Computed values

With the RPA on a second structure type (on r²SCAN's orbitals), we obtain for intermetallic RbZnBi [P63/mmc, No. 194] a relative energy ΔE of the half-Heusler structure (RPA) of 288 meV atom⁻¹ and an absolute RPA energy difference from the half-Heusler structure of 288 meV atom⁻¹.
With the RPA on a second structure type (on r²SCAN's orbitals), we obtain for the zirconium vanadium silicide ZrVSi [P4/nmm, No. 129] a relative energy ΔE of the half-Heusler structure (RPA) of 634 meV atom⁻¹ and an absolute RPA energy difference from the half-Heusler structure of 634 meV atom⁻¹.
With the RPA on a second structure type (on r²SCAN's orbitals), we obtain for LiBeAs [P4/nmm] a relative energy ΔE of the half-Heusler structure (RPA) of 61 meV atom⁻¹.